Q: What does rev-vdW-DF2 give for an ultrathin sheet of 2H-WTe2 (2 layers thick) (remark: doubtful)?
A: The mean layer spacing is 7.107 Å.

Task: estimate the PBE+D3(BJ) result for TiSn2S6 (C2/m).
Answer: mean layer spacing 5.702 Å

Task: estimate the PBE+D3(BJ) result for ordered MoS1.5Se0.5 (C2/m).
Answer: mean layer spacing 6.133 Å

Q: What does PBE+D3(BJ) give for Bi3SbTe6 (Pm)?
A: The mean layer spacing is 10.07 Å.

Task: estimate the PBE+D3(BJ) result for ZrVAs2Cl2 (Pm).
Answer: mean layer spacing 6.019 Å

Q: What does PBE+D3(BJ) give for ordered Bi2Se2.5Te0.5 (C2/m)?
A: The mean layer spacing is 9.561 Å.

Task: estimate the rev-vdW-DF2 result for ZrSn2Se6 (C2/m).
Answer: mean layer spacing 6.139 Å

Task: estimate the PBE+D3(BJ) result for NbW2S5Se (Cm).
Answer: mean layer spacing 5.965 Å